DFT results

Crystal; Case; Functional; Remark; Theoretical supercell bandgap at the Γ point prior to insertion of the molecule [eV]; Theoretical Eg(Γ) of the cell in the reactant complex [eV]
amorphous SiBCN containing 8 atomic percent hydrogen (modeled as Si₂₈B₂₄N₅₄C₈H₁₀); reaction B-N + HBr → B-Br + H-N of one molecule with one B-N bond, one 1.47 Å bond screened for low product energy, nearest neighbours 3 N for the attacked B and 3 B for the leaving N, whose remaining bonds lie 96° and 118° from this one; PBE0-D3(BJ) on r2SCAN+rVV10 geometries; "the glass is a bond-switching model; this glass's gap and easiest reactions may be those of defects"; 4.09; 4.10